Calculated properties

When the NbOI$_2$-type TiOI$_2$ monolayer (relaxed from a polar start) is calculated with HSE06 on r2SCAN+rVV10 geometries (remark: not checked against measurements), the 2D in-plane polarisation is 181 pC/m and the mean effective charge of a metal cation over its polar off-centre shift is 8.4 e. We ran r2SCAN+rVV10 on an SnS-type monolayer of SiSe (relaxed from a polar start) (remark: not checked against measurements; the polarization's branch is taken from another method; another form is lower than the polar one) and found that its 2D in-plane polarisation is 600 pC/m and its mean effective charge of a metal cation over its polar off-centre shift is 4.3 e.